Computed values

compound & symmetry & theory & result \\
\hline
C14H12BClN2O2 & C2/m & r²SCAN+rVV10 & avg. Bader vol. (C) 10.5 Å3; avg. Bader vol. (H) 5.8 Å3; avg. Bader vol. (B) 2.2 Å3; avg. Bader vol. (O) 19.0 Å3; avg. Bader vol. (N) 14.3 Å3; avg. Bader vol. (Cl) 31.0 Å3 \\
MgPd4Sb & C2/m & r2SCAN & avg. Bader vol. (Mg) 5.4 Å3; avg. Bader vol. (Pd) 18.2 Å3; avg. Bader vol. (Sb) 18.7 Å3 \\
AuGaSe2 & Cc & r²SCAN+rVV10 & avg. Bader vol. (Au) 25.2 Å3; avg. Bader vol. (Ga) 14.0 Å3; avg. Bader vol. (Se) 27.9 Å3 \\
Rb2CePaSe4 & P2/m & r²SCAN+rVV10 & avg. Bader vol. (Rb) 28.6 Å3; avg. Bader vol. (Ce) 22.0 Å3; avg. Bader vol. (Pa) 23.3 Å3; avg. Bader vol. (Se) 38.6 Å3 \\
LiTeO2Br & P21/m & r²SCAN+rVV10 & avg. Bader vol. (Li) 3.5 Å3; avg. Bader vol. (Te) 16.6 Å3; avg. Bader vol. (Br) 34.9 Å3; avg. Bader vol. (O) 15.1 Å3 \\
Na3Ca2PaS6 & C2/m & r2SCAN & avg. Bader vol. (Na) 9.5 Å3; avg. Bader vol. (Ca) 13.2 Å3; avg. Bader vol. (Pa) 18.6 Å3; avg. Bader vol. (S) 34.0 Å3 \\
ScFeCo2Sb2 & Pmn2_1 & r2SCAN & avg. Bader vol. (Sc) 10.9 Å3; avg. Bader vol. (Fe) 13.1 Å3; avg. Bader vol. (Co) 15.0 Å3; avg. Bader vol. (Sb) 24.8 Å3 \\
Hf3Fe4Ge4 & Immm & r2SCAN & avg. Bader vol. (Hf) 14.1 Å3; avg. Bader vol. (Fe) 13.1 Å3; avg. Bader vol. (Ge) 18.7 Å3 \\
KCuHgF6 & P312 & r2SCAN & avg. Bader vol. (K) 20.7 Å3; avg. Bader vol. (Cu) 7.0 Å3; avg. Bader vol. (Hg) 19.5 Å3; avg. Bader vol. (F) 16.1 Å3 \\
La2RhZnIn & P2_1/m & r2SCAN & avg. Bader vol. (La) 24.8 Å3; avg. Bader vol. (Rh) 24.8 Å3; avg. Bader vol. (Zn) 19.6 Å3; avg. Bader vol. (In) 34.0 Å3 \\
Zr2MoPd & P4/mmm & r2SCAN & avg. Bader vol. (Zr) 14.8 Å3; avg. Bader vol. (Mo) 21.9 Å3; avg. Bader vol. (Pd) 22.7 Å3 \\
Zr4IrCu & Cmmm & r2SCAN & avg. Bader vol. (Zr) 17.2 Å3; avg. Bader vol. (Ir) 26.9 Å3; avg. Bader vol. (Cu) 18.0 Å3 \\
NaTlMn2I8 & P-3 & r²SCAN+U+rVV10 & avg. Bader vol. (Na) 9.7 Å3; avg. Bader vol. (Tl) 38.7 Å3; avg. Bader vol. (Mn) 15.5 Å3; avg. Bader vol. (I) 48.8 Å3 \\
La8Ir3AsTe4 & R-3m & r²SCAN+rVV10 & avg. Bader vol. (La) 23.0 Å3; avg. Bader vol. (Ir) 34.2 Å3; avg. Bader vol. (As) 34.2 Å3; avg. Bader vol. (Te) 42.0 Å3 \\
Ag2ZrIn & P4mm & r2SCAN & avg. Bader vol. (Ag) 19.7 Å3; avg. Bader vol. (Zr) 17.3 Å3; avg. Bader vol. (In) 22.0 Å3 \\
Ba2AgIn & P2_1/m & r2SCAN & avg. Bader vol. (Ba) 35.1 Å3; avg. Bader vol. (Ag) 39.0 Å3; avg. Bader vol. (In) 47.0 Å3 \\
KTl2Br4 & P2/m & r²SCAN+rVV10 & avg. Bader vol. (K) 21.9 Å3; avg. Bader vol. (Tl) 29.3 Å3; avg. Bader vol. (Br) 41.0 Å3 \\
Li2AgPtCl8 & P-1 & r2SCAN & avg. Bader vol. (Li) 3.9 Å3; avg. Bader vol. (Ag) 17.9 Å3; avg. Bader vol. (Pt) 14.3 Å3; avg. Bader vol. (Cl) 29.9 Å3 \\
PaRuP & P-6m2 & r2SCAN & avg. Bader vol. (Pa) 19.0 Å3; avg. Bader vol. (Ru) 17.8 Å3; avg. Bader vol. (P) 17.0 Å3 \\
Ba3CaSb2O9 & C2/c & r2SCAN & avg. Bader vol. (Ba) 23.9 Å3; avg. Bader vol. (Ca) 10.9 Å3; avg. Bader vol. (Sb) 9.0 Å3; avg. Bader vol. (O) 14.7 Å3 \\
Sc3Ni11Ge4 & P6_3/mmc & r2SCAN & avg. Bader vol. (Sc) 10.3 Å3; avg. Bader vol. (Ni) 12.9 Å3; avg. Bader vol. (Ge) 15.0 Å3 \\
YMo16O44 & P1 & r²SCAN+U & avg. Bader vol. (Y) 12.6 Å3; avg. Bader vol. (Mo) 10.6 Å3; avg. Bader vol. (O) 16.7 Å3 \\
La2MgCoSb & P4/mmm & r²SCAN+rVV10 & avg. Bader vol. (La) 24.3 Å3; avg. Bader vol. (Mg) 8.8 Å3; avg. Bader vol. (Co) 26.4 Å3; avg. Bader vol. (Sb) 46.4 Å3 \\
Ni8AlSi2 & Immm & r2SCAN & avg. Bader vol. (Ni) 11.9 Å3; avg. Bader vol. (Al) 5.0 Å3; avg. Bader vol. (Si) 10.4 Å3 \\